Relaxed structures from a DFT study of Bi on C's site in B4C (Cm)

They can include metastable forms and reference structures, such as a clean host or a free molecule. Learned potentials proposed many of the starting structures, and made any amorphous part.

A periodic cell (B96BiC23, charge -1), relaxed in DD-RSH-CAM with forces of up to 0.12 eV/Å left:
120
Lattice="-4.8622 0 8.8409 -8.7521 -5.594 -0.0004 8.7521 -5.594 0.0004" pbc="T T T"
B -4.34 -8.405 0.015
C -2.626 -8.389 0.001
B 0.926 -9.734 0.421
B 0.929 -1.448 0.429
B 0.866 -7.024 0.517
B 5.275 -6.954 0.527
B -3.474 -4.25 0.544
B 0.855 -4.171 0.525
B 5.268 -4.241 0.538
B -3.478 -6.954 0.556
B -6.301 -6.503 1.246
B -6.3 -4.681 1.241
B -0.52 -10.251 1.293
B -1.974 -1.905 1.34
B -0.522 -0.939 1.294
B -1.981 -9.291 1.353
B -4.915 -7.499 1.41
B -1.993 -7.495 1.355
B 3.821 -7.476 1.42
B -0.58 -6.505 1.439
B 2.377 -6.497 1.353
B -0.578 -4.691 1.441
B 2.374 -4.699 1.354
B -4.907 -3.685 1.403
B -1.985 -3.701 1.365
B 3.813 -3.711 1.438
B 1.037 -9.73 2.13
B 1.046 -1.457 2.143
B -3.44 -6.971 2.284
B 0.93 -7.025 2.281
B 5.331 -6.962 2.274
B -3.427 -4.209 2.284
B 0.932 -4.17 2.281
B 5.324 -4.223 2.281
B -8.52 -5.608 2.472
B -6.817 -5.591 2.646
B -2.574 -8.371 2.793
B 1.816 -5.596 2.803
B -2.55 -2.791 2.805
B -4.372 -8.398 2.905
B 0.016 -5.593 2.916
B -4.355 -2.785 2.896
C 1.016 -8.436 3.092
C -3.309 -5.588 3.11
C 5.397 -5.595 3.07
C 1.038 -2.76 3.083
B -0.346 -8.375 3.606
B -4.65 -5.599 3.594
B -0.307 -2.75 3.599
B 4.102 -5.602 3.66
C -1.701 -8.291 4.109
C -6.009 -5.594 4.058
C 2.736 -5.593 4.107
C -1.64 -2.811 4.128
C -5.116 -8.389 4.395
B 1.915 -8.403 4.427
B -2.445 -5.571 4.434
C -0.708 -5.582 4.412
Bi -9.086 -5.354 4.392
C -5.097 -2.786 4.38
B 1.901 -2.793 4.431
B 6.105 -5.569 4.491
B 2.787 -6.96 4.944
B -5.915 -4.223 4.948
B 2.777 -4.232 4.949
B -1.881 -9.577 5.036
B -5.973 -6.957 4.952
B -1.584 -6.973 4.956
B -1.559 -4.168 4.961
B -1.696 -1.5 5.046
B -4.495 -9.28 5.773
B -4.455 -7.481 5.754
B -0.065 -6.498 5.779
B -0.059 -4.704 5.78
B -4.401 -3.677 5.751
B -4.457 -1.895 5.752
B -3.155 -10.296 5.88
B 1.365 -7.492 5.865
B -3.02 -6.485 5.871
B -2.996 -4.671 5.866
B 1.365 -3.726 5.874
B -3.103 -0.891 5.876
B -7.374 -7.559 5.953
B -7.284 -3.676 5.963
B -8.77 -6.662 6.127
B -8.319 -4.905 6.411
B -1.491 -7.012 6.706
B 2.884 -6.97 6.685
B -5.857 -6.944 6.709
B -10.144 -4.161 6.675
B -5.755 -4.222 6.702
B -1.483 -4.181 6.712
B 2.87 -4.215 6.694
B -1.549 -1.453 6.768
B -4.991 -8.375 7.205
B -0.617 -5.598 7.229
B -4.948 -2.791 7.193
B -11.212 -5.575 7.318
B -2.421 -5.597 7.347
B -6.758 -8.408 7.365
B -9.496 -5.634 7.421
B -6.715 -2.778 7.358
C -1.309 -8.381 7.523
C -5.778 -5.575 7.523
C 3.03 -5.595 7.472
B -7.292 -5.503 7.614
C -1.336 -2.846 7.565
B -2.66 -8.402 7.955
B 1.691 -5.593 7.971
B -2.677 -2.835 8
C -4.007 -8.359 8.451
C 0.357 -5.594 8.502
C -4.02 -2.826 8.473
C -8.439 -5.621 8.617
B 3.925 -5.593 8.75
C -11.868 -5.588 8.756
B -4.929 -5.602 8.836
C -3.155 -5.595 8.83
B -9.196 -2.793 8.836
C -7.47 -2.807 8.832

A periodic cell (B96BiC23, charge -2, net moment 1 μB), relaxed in DD-RSH-CAM with forces of up to 0.19 eV/Å left:
120
Lattice="-4.8622 0 8.8409 -8.7521 -5.594 -0.0004 8.7521 -5.594 0.0004" pbc="T T T"
B -4.342 -8.407 0.002
B 0.92 -9.746 0.435
B 0.926 -1.454 0.432
B 0.856 -7.025 0.519
B 5.267 -6.959 0.528
B 0.855 -4.176 0.519
B 5.27 -4.241 0.528
B -3.498 -6.951 0.565
B -3.494 -4.245 0.56
B -0.528 -10.26 1.305
B -6.309 -6.512 1.253
B -6.31 -4.69 1.25
B -1.985 -1.912 1.345
B -0.526 -0.944 1.304
B -1.984 -9.295 1.352
B -4.924 -7.516 1.411
B -1.999 -7.497 1.358
B 3.809 -7.478 1.421
B -0.586 -6.507 1.441
B 2.367 -6.499 1.356
B -0.586 -4.693 1.439
B 2.367 -4.704 1.353
B -4.923 -3.684 1.412
B -1.999 -3.708 1.362
B 3.81 -3.721 1.426
B 1.029 -9.741 2.147
B 1.034 -1.462 2.146
B -3.446 -6.989 2.291
B 0.923 -7.032 2.285
B 5.316 -6.969 2.271
B -3.446 -4.213 2.288
B 0.922 -4.171 2.285
B 5.317 -4.234 2.272
B -8.539 -5.604 2.499
B -6.83 -5.601 2.656
B -2.571 -8.39 2.796
B 1.822 -5.6 2.807
B -2.57 -2.809 2.795
B -4.369 -8.419 2.899
B 0.016 -5.601 2.914
B -4.37 -2.785 2.898
C 5.383 -5.604 3.047
C 1.007 -8.441 3.096
C -3.317 -5.601 3.11
C 1.011 -2.762 3.096
B -0.346 -8.497 3.639
B -4.654 -5.6 3.598
B -0.34 -2.711 3.638
B 4.151 -5.603 3.772
C -1.696 -8.335 4.119
C -6.012 -5.601 4.065
C 2.741 -5.599 4.114
C -1.69 -2.86 4.117
C -5.106 -8.407 4.388
B 1.908 -8.406 4.429
B -2.443 -5.599 4.431
C -0.706 -5.599 4.409
C -5.107 -2.792 4.386
B 1.91 -2.798 4.429
Bi -9.08 -5.593 4.468
B 6.082 -5.603 4.469
B -1.852 -9.642 5.016
B -5.94 -6.973 4.956
B -1.571 -7.003 4.952
B 2.768 -6.962 4.95
B -5.936 -4.229 4.955
B -1.572 -4.196 4.952
B 2.774 -4.239 4.951
B -1.845 -1.553 5.018
B -3.167 -10.318 5.848
B -4.482 -9.291 5.757
B -4.42 -7.503 5.754
B -0.064 -6.5 5.778
B -0.063 -4.704 5.777
B -4.419 -3.698 5.754
B -4.484 -1.909 5.752
B -3.166 -0.883 5.849
B 1.363 -7.489 5.875
B -3.004 -6.505 5.866
B -3.003 -4.693 5.865
B 1.366 -3.714 5.877
B -7.292 -7.556 5.964
B -7.29 -3.648 5.969
B -8.407 -6.459 6.425
B -8.402 -4.751 6.423
B -5.786 -6.964 6.712
B -1.487 -7.016 6.704
B 2.879 -6.979 6.696
B -10.17 -4.163 6.677
B -5.783 -4.237 6.711
B -1.488 -4.185 6.706
B 2.882 -4.222 6.697
B -1.418 -1.444 6.68
B -4.956 -8.394 7.201
B -0.619 -5.6 7.225
B -4.954 -2.805 7.198
B -11.221 -5.604 7.301
B -2.424 -5.601 7.345
B -6.718 -8.423 7.37
B -6.716 -2.78 7.37
C -1.319 -8.375 7.524
B -9.527 -5.598 7.461
C -5.822 -5.6 7.513
C 3.032 -5.602 7.477
C -1.314 -2.827 7.527
B -7.387 -5.603 7.578
B -2.662 -8.411 7.964
B 1.691 -5.598 7.97
B -2.659 -2.789 7.96
C -4.002 -8.372 8.467
C 0.356 -5.599 8.498
C -4 -2.828 8.465
C -8.487 -5.601 8.665
C -7.48 -8.386 8.839
C -11.872 -5.597 8.754
B -4.963 -5.602 8.83
C -3.168 -5.6 8.825
B -9.207 -2.796 8.84
C -7.48 -2.812 8.837
B -4.831 -0.008 8.758

A periodic cell (B96BiC23, charge -3), relaxed in DD-RSH-CAM:
120
Lattice="-4.8622 0 8.8409 -8.7521 -5.594 -0.0004 8.7521 -5.594 0.0004" pbc="T T T"
B 4.409 -2.821 0.011
B 0.911 -9.734 0.421
B -3.475 -6.96 0.536
B 0.86 -7.023 0.514
B 5.166 -6.953 0.53
B -3.49 -4.258 0.532
B 5.259 -4.27 0.534
B 0.855 -4.168 0.532
B 0.793 -1.422 0.529
B -0.929 -0.736 0.979
B -0.538 -10.212 1.243
B -1.98 -9.257 1.325
B -1.998 -7.482 1.342
B -6.25 -6.499 1.284
B -6.286 -4.709 1.267
B -2.058 -1.932 1.295
B -4.896 -7.499 1.405
B 3.777 -7.509 1.427
B -0.583 -6.502 1.435
B 2.358 -6.511 1.358
B -0.581 -4.692 1.442
B 2.374 -4.708 1.355
B -4.929 -3.709 1.415
B -2.001 -3.709 1.362
B 3.819 -3.714 1.44
B -7.736 -4.195 2.131
B -7.544 -7.07 2.188
B -3.431 -6.968 2.27
B 0.917 -7.041 2.281
B 5.292 -6.979 2.265
B -8.623 -5.796 2.3
B -3.436 -4.222 2.277
B 0.938 -4.182 2.289
B 5.331 -4.221 2.271
B -6.798 -5.614 2.653
B -2.568 -8.364 2.782
B 1.811 -5.611 2.804
B -2.561 -2.804 2.794
B -4.36 -8.396 2.898
B 0.012 -5.6 2.916
B -4.36 -2.802 2.905
C 1.012 -8.458 3.089
C -3.317 -5.595 3.102
C 5.394 -5.6 3.059
C 1.077 -2.79 3.093
B -4.698 -5.583 3.492
B -0.345 -8.414 3.612
B -0.283 -2.716 3.562
B 4.104 -5.607 3.656
C -1.699 -8.289 4.103
C -6.006 -5.59 4.087
C 2.739 -5.599 4.103
C -1.622 -2.812 4.103
Bi -9.058 -5.387 4.294
C -5.1 -8.377 4.392
B -2.456 -5.57 4.432
C -0.71 -5.584 4.41
B -6.836 -2.816 4.427
C -5.093 -2.797 4.392
B 1.917 -2.804 4.438
B 6.114 -5.577 4.481
B 2.79 -6.965 4.95
B 2.79 -4.229 4.945
B -1.863 -9.595 5.01
B -5.963 -6.953 4.951
B -1.581 -6.97 4.955
B -5.904 -4.224 4.956
B -1.548 -4.168 4.954
B -1.689 -1.503 5.035
B -4.491 -9.279 5.769
B -4.447 -7.479 5.753
B -0.053 -6.495 5.779
B -0.042 -4.702 5.78
B -4.394 -3.674 5.773
B -4.463 -1.895 5.767
B -3.144 -10.3 5.87
B -7.371 -7.56 5.938
B 1.367 -7.491 5.859
B -3.011 -6.479 5.874
B -2.985 -4.671 5.87
B 1.377 -3.725 5.869
B -3.1 -0.896 5.871
B -7.283 -3.675 5.952
B -8.784 -6.669 6.078
B -8.314 -4.919 6.359
B -10.134 -4.172 6.644
B -1.474 -7.006 6.707
B -5.856 -6.946 6.703
B 2.872 -6.943 6.697
B -5.757 -4.212 6.71
B -1.471 -4.185 6.716
B 2.863 -4.224 6.677
B -1.55 -1.457 6.758
B -4.992 -8.378 7.195
B -0.542 -5.595 7.243
B -4.956 -2.78 7.211
B -6.758 -8.416 7.349
B -11.204 -5.577 7.318
B -2.392 -5.595 7.349
B -9.486 -5.644 7.386
C 3.021 -5.56 7.424
B -6.739 -2.767 7.354
C -1.328 -8.396 7.502
C -5.78 -5.574 7.521
B -7.295 -5.5 7.59
C -1.371 -2.845 7.572
B -2.676 -8.417 7.944
B -2.704 -2.776 8.054
C -4.012 -8.35 8.451
B 1.943 -5.733 8.482
C 0.408 -5.62 8.526
C -4.051 -2.798 8.521
B -4.765 -11.156 8.641
C -8.442 -5.625 8.592
C -7.492 -8.389 8.826
C -11.837 -5.576 8.768
B -4.929 -5.599 8.835
C -3.15 -5.594 8.83
B -9.246 -2.809 8.839
C -7.528 -2.828 8.821

A periodic cell (B96BiC23, charge +3), relaxed in DD-RSH-CAM with forces of up to 0.27 eV/Å left:
120
Lattice="-4.8622 0 8.8409 -8.7521 -5.594 -0.0004 8.7521 -5.594 0.0004" pbc="T T T"
B -4.329 -8.396 0.001
B -4.328 -2.783 0.001
B 0.924 -9.72 0.444
B 0.925 -1.468 0.437
B -3.49 -6.95 0.523
B 0.891 -7.031 0.498
B 5.266 -6.932 0.524
B -3.486 -4.228 0.522
B 0.895 -4.154 0.498
B 5.269 -4.246 0.521
B -6.31 -4.685 1.245
B -0.544 -10.235 1.345
B -1.989 -9.28 1.347
B -1.991 -7.48 1.344
B -6.311 -6.505 1.251
B 2.379 -6.491 1.34
B 2.381 -4.695 1.34
B -1.992 -3.708 1.349
B -1.988 -1.909 1.343
B -0.538 -0.953 1.336
B -4.926 -7.493 1.385
B 3.807 -7.461 1.407
B -0.563 -6.5 1.417
B -0.561 -4.677 1.415
B -4.926 -3.686 1.39
B 3.807 -3.713 1.412
B 1.042 -9.713 2.163
B 1.039 -1.47 2.161
B -3.446 -6.96 2.263
B 0.939 -7.018 2.262
B 5.326 -6.959 2.276
B -3.447 -4.223 2.261
B 0.94 -4.162 2.264
B 5.324 -4.221 2.273
B -8.498 -5.594 2.492
B -6.8 -5.592 2.653
B -2.584 -8.369 2.79
B 1.821 -5.59 2.784
B -2.587 -2.811 2.79
B -4.381 -8.387 2.884
B 0.024 -5.59 2.896
B -4.381 -2.797 2.884
C 1.026 -8.414 3.09
C -3.323 -5.592 3.088
C 5.486 -5.591 3.1
C 1.02 -2.767 3.091
B -0.341 -8.355 3.545
B -0.347 -2.825 3.549
B -4.655 -5.591 3.598
B 4.127 -5.592 3.552
C -1.679 -8.335 4.096
C -6.02 -5.59 4.064
C 2.78 -5.59 4.059
C -1.686 -2.846 4.097
C -5.133 -8.376 4.37
B 1.899 -8.368 4.416
B -2.457 -5.592 4.407
C -0.714 -5.588 4.387
C -5.133 -2.803 4.37
B 1.899 -2.812 4.413
B 6.264 -5.595 4.476
Bi -8.847 -5.59 4.616
B -1.582 -6.992 4.931
B -5.991 -6.95 4.944
B 2.794 -6.94 4.919
B -5.992 -4.231 4.944
B -1.587 -4.189 4.931
B 2.792 -4.24 4.917
B -1.735 -9.605 5.044
B -1.739 -1.573 5.039
B -4.496 -9.259 5.725
B -4.467 -7.469 5.742
B -0.06 -4.708 5.749
B -4.469 -3.716 5.742
B -4.494 -1.925 5.723
B -3.148 -10.268 5.848
B 1.375 -7.422 5.849
B -0.06 -6.47 5.751
B -3.03 -4.684 5.85
B 1.375 -3.752 5.847
B -7.376 -7.584 5.946
B -3.029 -6.492 5.853
B -3.15 -0.905 5.854
B -7.375 -3.586 5.954
B -9.017 -7.217 6.31
B -9.018 -3.975 6.303
B -5.874 -6.962 6.712
B -1.489 -6.997 6.678
B 2.9 -6.954 6.684
B -5.876 -4.215 6.71
B -1.493 -4.179 6.677
B 2.893 -4.226 6.678
B -1.775 -9.785 6.782
B -1.772 -1.383 6.776
B -4.954 -8.38 7.196
B -0.615 -5.586 7.222
B -4.952 -2.8 7.197
B -9.456 -5.581 7.274
B -6.73 -8.421 7.378
C -1.166 -8.399 7.432
B -11.297 -5.585 7.371
B -2.415 -5.59 7.356
B -6.724 -2.756 7.38
C -1.155 -2.762 7.423
C -5.76 -5.588 7.53
C 3.043 -5.585 7.484
B -2.567 -2.806 7.832
B -2.569 -8.396 7.869
B -7.101 -5.59 8.024
B 1.693 -5.591 7.958
C -3.921 -8.366 8.425
C -3.909 -2.82 8.418
C -8.459 -5.59 8.506
C 0.357 -5.589 8.485
C -7.474 -8.402 8.832
C -11.901 -5.594 8.808
B -4.862 -5.592 8.832
C -3.136 -5.591 8.822
B 3.901 -5.601 8.786
C -7.468 -2.78 8.836

A periodic cell (B96BiC23, charge +2, net moment 1 μB), relaxed in DD-RSH-CAM with forces of up to 0.22 eV/Å left:
120
Lattice="-4.8622 0 8.8409 -8.7521 -5.594 -0.0004 8.7521 -5.594 0.0004" pbc="T T T"
B -4.337 -8.418 0.019
B -0.005 -5.597 0.002
B -4.335 -2.778 0.015
B 0.933 -9.733 0.404
B 0.928 -1.463 0.406
B -3.478 -6.97 0.543
B 0.863 -7.031 0.522
B 5.27 -6.94 0.535
B 5.273 -4.252 0.537
B -3.477 -4.224 0.54
B 0.864 -4.164 0.523
B -6.295 -6.518 1.229
B -6.291 -4.686 1.225
B -0.521 -10.241 1.266
B -1.97 -9.293 1.337
B 2.377 -6.5 1.348
B 2.381 -4.698 1.346
B -1.97 -1.906 1.332
B -0.522 -0.95 1.266
B -4.908 -7.503 1.407
B -1.982 -7.496 1.356
B 3.821 -7.469 1.436
B -0.573 -6.5 1.44
B -0.57 -4.689 1.438
B -4.909 -3.689 1.408
B -1.984 -3.702 1.358
B 3.823 -3.72 1.444
B 1.053 -9.723 2.111
B 1.052 -1.47 2.113
B -3.425 -6.972 2.282
B 0.936 -7.022 2.274
B 5.341 -6.967 2.287
B -3.428 -4.221 2.281
B 0.939 -4.17 2.275
B 5.344 -4.226 2.288
B -8.495 -5.597 2.398
B -6.803 -5.598 2.622
B -2.551 -8.384 2.805
B 1.816 -5.596 2.795
B -2.554 -2.806 2.804
B -4.353 -8.394 2.907
B 0.019 -5.595 2.92
B -4.355 -2.8 2.904
C 1.048 -8.439 3.065
C -3.308 -5.597 3.103
C 5.465 -5.597 3.106
C 1.048 -2.754 3.069
B 4.1 -5.6 3.54
B -0.304 -8.337 3.551
B -4.652 -5.598 3.587
B -0.304 -2.851 3.553
C -6.02 -5.598 4.041
C -1.634 -8.342 4.116
C 2.768 -5.595 4.075
C -1.637 -2.848 4.112
Bi -9.077 -5.593 4.29
C -5.105 -8.387 4.383
B 1.915 -8.397 4.405
B -2.452 -5.596 4.431
C -0.712 -5.596 4.409
C -5.105 -2.808 4.38
B 1.915 -2.797 4.409
B 6.149 -5.597 4.519
B -5.967 -6.954 4.933
B 2.801 -6.96 4.921
B -5.968 -4.241 4.931
B 2.798 -4.233 4.924
B -1.571 -6.997 4.959
B -1.573 -4.193 4.96
B -1.708 -9.598 5.082
B -1.707 -1.595 5.082
B -4.449 -7.481 5.748
B -4.452 -3.72 5.749
B -4.475 -9.272 5.758
B 1.363 -7.463 5.841
B -0.061 -6.487 5.773
B -0.061 -4.705 5.771
B 1.363 -3.723 5.847
B -4.473 -1.929 5.752
B -3.081 -10.263 5.917
B -7.36 -7.541 5.916
B -3.017 -6.5 5.867
B -3.016 -4.69 5.865
B -7.36 -3.645 5.914
B -3.078 -0.924 5.918
B -8.85 -6.77 6.099
B -8.858 -4.414 6.101
B -5.866 -6.961 6.697
B -1.486 -7.006 6.708
B 2.88 -6.969 6.669
B -5.87 -4.231 6.694
B -1.487 -4.182 6.709
B 2.876 -4.224 6.67
B -1.597 -9.732 6.799
B -1.591 -1.462 6.799
B -4.992 -8.379 7.194
B -0.611 -5.593 7.229
B -4.993 -2.813 7.193
B -9.394 -5.593 7.31
B -2.415 -5.594 7.345
B -6.761 -8.414 7.354
B -11.187 -5.597 7.354
B -6.76 -2.777 7.352
C -5.748 -5.594 7.526
C 3.025 -5.595 7.456
C -1.329 -8.341 7.574
C -1.338 -2.848 7.578
B -2.681 -8.324 8.001
B -7.083 -5.597 8.037
B 1.688 -5.596 7.968
B -2.687 -2.876 8.005
C -4.034 -8.355 8.449
C -4.04 -2.84 8.449
C 0.357 -5.595 8.503
C -8.421 -5.598 8.561
B 3.924 -5.602 8.728
C -7.486 -8.405 8.829
C -11.867 -5.598 8.755
C -3.14 -5.597 8.826
C -7.482 -2.79 8.83

A periodic cell (B96BiC23, atomic moments summing to 0.7 μB), relaxed in r2SCAN with forces of up to 0.39 eV/Å left:
120
Lattice="-4.8622 0 8.8409 -8.7521 -5.594 -0.0004 8.7521 -5.594 0.0004" pbc="T T T"
B -4.336 -8.403 0.005
B -4.338 -2.783 0.016
B 0.931 -9.736 0.424
B 0.932 -1.458 0.413
B 0.85 -7.016 0.524
B 5.271 -6.945 0.54
B 0.857 -4.168 0.52
B 5.274 -4.241 0.534
B -3.477 -6.95 0.556
B -3.47 -4.228 0.553
B -6.292 -6.512 1.239
B -6.291 -4.685 1.242
B -0.522 -10.244 1.278
B -1.971 -9.291 1.347
B -1.972 -1.901 1.346
B -0.517 -0.94 1.28
B -4.907 -7.502 1.408
B -1.983 -7.493 1.369
B 3.816 -7.471 1.435
B -0.585 -6.494 1.445
B 2.372 -6.493 1.355
B -0.583 -4.682 1.438
B 2.376 -4.694 1.351
B -4.91 -3.685 1.411
B -1.986 -3.697 1.36
B 3.821 -3.71 1.433
B 1.051 -9.727 2.135
B 1.049 -1.461 2.118
B -3.428 -6.98 2.291
B 0.929 -7.016 2.278
B 5.329 -6.965 2.285
B -3.433 -4.215 2.285
B 0.928 -4.165 2.28
B 5.333 -4.224 2.282
B -8.507 -5.583 2.43
B -6.809 -5.596 2.637
B -2.549 -8.394 2.809
B 1.807 -5.59 2.801
B -2.562 -2.81 2.794
B -4.353 -8.401 2.901
B 0.013 -5.593 2.915
B -4.363 -2.793 2.902
C 1.042 -8.428 3.078
C -3.313 -5.598 3.112
C 5.398 -5.594 3.092
C 1.026 -2.748 3.089
B -0.302 -8.401 3.587
B -4.652 -5.589 3.595
B 4.069 -5.588 3.594
B -0.328 -2.836 3.589
C -1.631 -8.365 4.128
C -6.012 -5.595 4.055
C 2.734 -5.591 4.104
C -1.672 -2.882 4.115
Bi -9.09 -5.803 4.335
C -5.095 -8.396 4.384
B 1.905 -8.398 4.428
B -2.446 -5.612 4.435
C -0.705 -5.601 4.412
C -5.105 -2.799 4.391
B 1.911 -2.783 4.431
B 6.121 -5.609 4.502
B -5.925 -6.962 4.949
B 2.788 -6.96 4.945
B -5.971 -4.233 4.947
B 2.792 -4.225 4.944
B -1.556 -7.012 4.963
B -1.578 -4.211 4.962
B -1.882 -1.608 5.028
B -1.691 -9.657 5.062
B -4.454 -9.291 5.765
B -4.404 -7.506 5.753
B -0.054 -6.485 5.784
B -0.059 -4.692 5.785
B -4.45 -3.715 5.756
B -4.476 -1.917 5.78
B -3.082 -10.276 5.895
B 1.366 -7.462 5.866
B -2.998 -6.509 5.868
B -3.018 -4.698 5.869
B 1.365 -3.696 5.872
B -7.374 -3.634 5.948
B -3.114 -0.898 5.917
B -7.291 -7.508 5.977
B -8.784 -4.524 6.109
B -8.469 -6.378 6.345
B -10.192 -7.024 6.709
B -5.771 -6.971 6.702
B -1.483 -7.003 6.712
B 2.874 -6.975 6.689
B -5.865 -4.239 6.701
B -1.491 -4.176 6.711
B 2.885 -4.219 6.685
B -1.556 -9.725 6.779
B -4.955 -8.395 7.198
B -0.615 -5.588 7.233
B -4.992 -2.816 7.203
B -11.2 -5.605 7.331
B -2.421 -5.591 7.343
B -6.718 -8.417 7.361
B -9.471 -5.543 7.414
B -6.757 -2.781 7.357
C -5.799 -5.612 7.517
C 3.027 -5.597 7.467
C -1.324 -2.809 7.541
C -1.344 -8.339 7.572
B -7.283 -5.707 7.675
B -2.681 -8.334 8.01
B 1.691 -5.596 7.973
B -2.67 -2.822 7.978
C -4.023 -8.358 8.473
C 0.361 -5.593 8.505
C -4.017 -2.836 8.453
C -8.434 -5.58 8.618
B 3.926 -5.597 8.74
C -7.47 -8.387 8.836
C -11.864 -5.595 8.755
B -4.938 -5.592 8.838
C -3.159 -5.592 8.824
C -7.483 -2.798 8.836
